DFT results

tetragonal FrRbK2OBr2 [I4mm, tetragonal] by DFT-PBEsol => elastic stiffness constant C33 23.60 GPa, elastic stiffness constant C44 2.68 GPa, Poisson's ratio from the Hill-averaged bulk and shear moduli 0.306, polycrystalline longitudinal elastic wave velocity vl 2.446 km/s, aggregate shear-wave velocity VS 1.294 km/s, θD from the mean sound velocity 132.5 K